Task: estimate the DFT-PBE result for Va_O^× (4-fold site) in cubic Hf3TiO8 (space group No. 215) (24-atom cell, from the pure elements) (remark: doubtful: it includes the strain energy of another functional's geometry).
Answer: formation enthalpy 5.5 eV

Task: estimate the BLYP result for the (110) surface of B2 RuTi (space group Pm-3m) (8.6 Å film) (remark: doubtful: it includes the strain energy of another functional's geometry).
Answer: surface energy σ 1.9 J/m²

Task: estimate the r2SCAN+rVV10 result for the (11-20) surface of WC-type NbN (space group P-6m2) (14.6 Å film).
Answer: surface energy σ 3.5 J/m²

Task: estimate the DFT-PBEsol result for the (11-20) surface of trigonal CdHgZnSe3 (space group No. 156) (10.5 Å film).
Answer: ionization energy 5.5 eV

Task: estimate the DFT-PBE result for the (11-20) surface of trigonal Cd2ZnTe3 (space group No. 156) (9.2 Å film).
Answer: ionization energy 5.3 eV

Task: estimate the DFT-r2SCAN result for the (100) surface of SrCl2 (space group Pnnm) (6.6 Å film).
Answer: mean nearest-neighbour (NN) spacing 2.823 Å, slab thickness between the outermost nuclei 5.556 Å and shortest interatomic distance d_min 2.813 Å

Task: estimate the DFT-PBEsol result for HfZrSi2O8 (space group I-4).
Answer: length of lattice vector a 4.728 Å and cell parameter along the c axis 10.44 Å

Q: What does DFT-PBEsol give for the (0001) surface of rhombohedral Sc2O3 (space group No. 167) (7.1 Å film)?
A: The surface energy σ is 1.2 J/m².

Task: estimate the DFT-r2SCAN result for Va_O^× (next to 2 Fe) in rhombohedral FeScO3 (space group No. 155) (40-atom cell).
Answer: M_tot per cell 0.000 Bohr magnetons and max. atomic spin moment ms 3.772 Bohr magnetons

Q: What does PET-OMat-S (machine-learned potential) give for a neutral Si vacancy (next to 4 C) in GeSi3C3Sn (space group P3m1) (32-atom cell, from the pure elements)?
A: The formation enthalpy is 4.4 eV.

Q: What does revTPSS give for Ta_W (site 1 of 2) in tetragonal SrCaW2O8 (space group No. 82) (1 in 4)?
A: The M_tot per cell is 1 Bohr magnetons and the max. atomic spin moment ms is 0.165 Bohr magnetons.

Task: estimate the PET-OMat-S (machine-learned potential) result for monoclinic W2MoGe2Si4 (space group No. 12).
Answer: wavenumber of the lowest-lying optical phonon at the Brillouin zone centre (negative if imaginary) 149.9 cm⁻¹

Task: estimate the MACE-MPA-0 (machine-learned potential) result for orthorhombic CsAlSO (space group No. 74).
Answer: bulk elastic modulus 44 GPa

Q: What does DFT (LDA) give for the (11-20) surface of rhombohedral CdSnSb2 (space group No. 160) (4.7 Å film)?
A: The ionization energy is 5.0 eV.

Q: What does PBE+D3(BJ) give for a sheet of Hf2Zr2Se5Te3 (space group Pm) (2 layers) (remark: doubtful: the k-mesh, or the interpolation on it, may be too coarse)?
A: The electronic DOS in a window of about ±0.2 eV centered on the Fermi energy is 0.167 states/eV per atom.

Q: What does PBE+D3(BJ) give for the (110) surface of 3C-SiC (6.2 Å film, hydrogen-capped)?
A: The electron affinity χ is 2.5 eV.

Q: What does rSCAN give for C_N (next to 1 Ga and 3 In) in trigonal InGa3Al2N6 (space group No. 156) (16.7% C)?
A: The theoretical energy gap between occupied and unoccupied states is 0.000 eV.

Task: estimate the DFT-PBE result for Va_Li^× in cubic LiPd2Sb (space group No. 225) (32-atom cell).
Answer: electronic DOS in a window of about ±0.4 eV centered on the Fermi energy 0.453 states/eV per atom

Q: What does DFT-PBEsol give for the (101) surface of tetragonal AuTl2 (space group No. 140) (4.4 Å film)?
A: The electronic DOS in a window of about ±0.2 eV centered on the Fermi energy is 0.476 states/eV per atom.

Q: What does DFT-PBE give for orthorhombic Cd2Zn2SnGeO8 (space group No. 25) (remark: doubtful)?
A: The hole effective mass (harmonic mean over directions) is 3.595 m_0.

Task: estimate the PET-MAD-S 1.6 (machine-learned potential) result for As_Te in hexagonal WHfSe2Te2 (space group No. 187) (1 in 8) (remark: doubtful: it includes the strain energy of another functional's geometry).
Answer: ΔE_sub 0.6 eV

Q: What does DFT-PBE give for a neutral B interstitial in LiCaMg2 (space group P4/mmm) (32-atom cell)?
A: The displacement d_max of the most displaced host atom is 0.075 Å.

Q: What does DFT-PBEsol give for O_i^× in tetragonal SrPbGe2O6 (space group No. 123) (30-atom cell)?
A: The displacement d_max of the most displaced host atom is 0.701 Å.

Q: What does DFT-PBE give for Cd_Ga in rhombohedral ScGaN2 (space group No. 166) (1 in 7) (remark: doubtful)?
A: The M_tot per cell is 0.300 Bohr magnetons and the max. atomic spin moment ms is 0.026 Bohr magnetons.

Task: estimate the DFT-PBE result for the (010) surface of orthorhombic MgZn3O4 (space group No. 38) (7.9 Å film).
Answer: surface energy σ 2.5 J/m²

Q: What does DFT-PBE give for a (10-10)-oriented film of Co (about 11 Å thick, with Rh for the outermost Co)?
A: The vacuum work function is 4.9 eV.

Q: What does DFT-PBEsol give for Sn2S3Se (space group R-3m)?
A: The theoretical band-gap energy is 0.6 eV.

Task: estimate the DFT-PBEsol result for the (100) surface of CrFeAs (space group P4/nmm) (8.9 Å film) (remark: doubtful).
Answer: net spin moment 0.7 Bohr magnetons per atom

Q: What does SevenNet-0 (machine-learned potential) give for orthorhombic TiVO4 (space group No. 63)?
A: The Voigt–Reuss–Hill shear modulus is 28.83 GPa, the isotropic Young's modulus in the Voigt–Reuss–Hill (VRH) scheme is 77.11 GPa, the highest Γ-point phonon frequency of the simulation cell is 776.1 cm⁻¹, the Poisson's ratio (Hill) is 0.337, the longitudinal sound velocity vl (polycrystalline) is 5.711 km s⁻¹ and the aggregate shear-wave velocity VS is 2.831 km s⁻¹.

Experimentally, Al (Fm-3m) has a mean surface energy of 1.14 J/m² (in ultra high vacuum or helium).
Q: What does DFT (LDA) give for the (110) surface of Al (space group Fm-3m) (9.9 Å film) (remark: doubtful: it includes the strain energy of another functional's geometry)?
A: The surface energy σ is 1.2 J/m².

Task: estimate the DFT-PBEsol result for W substituting for Ta in Ta2O5 (space group Cmmm) (12.5% W).
Answer: length of lattice vector a 3.837 Å, b-axis length 12.99 Å, cell parameter along the c axis 3.858 Å, avg. dopant–NN distance (6 neighbors) 1.947 Å and volume change per atom -0.584 %

Q: What does PET-OMat-S (machine-learned potential) give for Ca2PdCd (space group Amm2)?
A: The wavenumber of the lowest-lying optical phonon at the Brillouin zone centre (negative if imaginary) is 74.32 cm⁻¹.